First-principles data

Calculations on tetragonal Li4NF (I4_1/a) with DFT (PBEsol) yield a cell volume per atom of 9.6 Å³/atom.

With DFT (PBE), we obtain for O-site N (next to 1 Fe and 2 Nb) in orthorhombic iron(III) niobate (FeNbO4) (Cmmm) (1 in 24) a lattice parameter a of 6.570 Å, a unit-cell parameter b of 6.779 Å, a unit-cell edge length c of 3.051 Å, a ⟨d⟩ from the doped site to its 3 NNs of 1.957 Å and a relative change in volume per atom of -0.183 %.

With PET-OMAD-S (machine-learned potential), we obtain for a (0 0 1)-oriented orthorhombic CoWP surface (Pnma) (13.5 Å film) a surface energy σ of 2.61 J m-2.

Calculations on monoclinic Sn2Si3Ge5 (Cm) with DFT (PBEsol) yield a calculated energy gap between occupied and unoccupied states of 0.000 eV.

With PBE+D3, we obtain for a sheet of Bi2InSbS6 (Cm) (2 layers) (remark: doubtful) an E_vac − E_CBM of 5.38 eV.

Calculations on the (10-10) surface of hcp Cd (P63/mmc) (10.2 Å film) with r2SCAN+rVV10 (remark: doubtful: it includes the strain energy of another functional's geometry) yield a surface energy σ of 0.61 J m-2. In experiments on Cd (phase not stated), the mean surface energy is 0.67 J/m² (573 K).

Calculations on rhombohedral Pb4SnS2Se3 (R-3m) with DFT (PBEsol) (remark: doubtful: it includes the strain energy of another functional's geometry) yield a ΔH_f of -0.52 eV/atom.

Calculations on a (1 1 0)-oriented δ-H4NBr surface (11.2 Å film) with PBE+D3 yield an E_vac − E_CBM of 1.50 eV.

With DFT (PBE), we obtain for a (0 0 1)-oriented β-iron monoboride surface (Pnma) (7.9 Å film) an electron work function of 4.75 eV. When FeB (Pnma) is measured, the work function is 3.6 eV.

Calculations on a (11-20)-oriented trigonal GeSiCSn surface (P3m1) (7.4 Å film) with DFT (PBE) yield an ionization potential of 4.51 eV.

With r2SCAN meta-GGA, we obtain for a (11-20)-oriented 4H-zinc sulfide surface (5.7 Å film) (remark: doubtful: it includes the strain energy of another functional's geometry) a surface energy σ of 0.56 J m-2.

Calculations on Si2CGe (Pmn21) with vdW-DF-C09 (remark: doubtful: it includes the strain energy of another functional's geometry) yield a ΔH_f of 0.31 eV/atom.